{"compound": "a Σ5(310) grain boundary in Mo with B for its tight atom", "method": "LDA (VASP, on a learned potential's structure, mesh ang: 32)", "ΔE_seg per defect [eV]": -3.88}